Compound; Space group; System; Functional; Remark; Result
Sc3SiSe2; C2/c; (010) surface, 11.4 Å film; DFT-r2SCAN; -; specific surface energy 1.6 J m-2
Re2S3Se; P-1; sheet, 2 layers; r2SCAN+D3(BJ); -; harmonic mean of the directional hole effective masses 1.934 m_0
Co3Ni2Al5; -; (101)-oriented film, film thickness ~11 Å, {510}-oriented with respect to the parent cubic axes, Cu in place of the outermost Al; DFT-r2SCAN; -; net magnetic moment μ 0.2 Bohr magnetons per atom
triclinic InGaAl3Sb5; No. 1; Hg replacing Al (site 3 of 3), 1 out of 9; DFT-r2SCAN; -; "computed largest spacing between adjacent energy levels near the Fermi level 0.820 eV; computed gap between the highest occupied and lowest unoccupied levels 0.000 eV"
rhombohedral Ta3C2(11-20) surface; No. 166; 9.4-Å-thick slab; DFT-PBEsol; -; density of electronic states g(E) within roughly 0.2 eV on either side of the Fermi level 0.590 states/eV per atom
tetragonal In2AlNAs2(100) surface; No. 119; 7.9-Å-thick slab; r2SCAN+D3(BJ); -; valence band maximum below the vacuum level 4.8 eV
tetragonal La5SiTe4(110) surface; No. 87; 14.2-Å-thick slab; TM; doubtful: it includes the strain energy of another functional's geometry; specific surface energy 0.7 J m-2
NiAsS; P213; neutral S-on-Ni antisite, 24-atom cell, from the pure elements; DFT-HSE06; doubtful: it includes the strain energy of another functional's geometry; E_f 2.4 eV
monoclinic BaNi3P2(100) surface; No. 12; 13.2-Å-thick slab; DFT-PBEsol; -; work function Φ 3.3 eV
Bi2Se3O10; C2/c; Sb substituting for Se (3-fold site), 1 in 6; DFT-HSE06; doubtful: two programs disagree under PBEsol; computed largest spacing between adjacent energy levels near the Fermi level 2.000 eV
tetragonal TiTaIr2; No. 123; neutral Ir antisite on the Ti site, supercell size: 32 atoms; DFT-r2SCAN; -; "average outward displacement of the defect's nearest neighbors -0.015 Å; maximum displacement of a host atom from its unrelaxed position 0.235 Å"
Y2ZrZn3; P-3m1; -; PET-OMAD-S (machine-learned potential); without LO-TO splitting; highest phonon wavenumber at q = 0 (without LO–TO splitting) 180 1/cm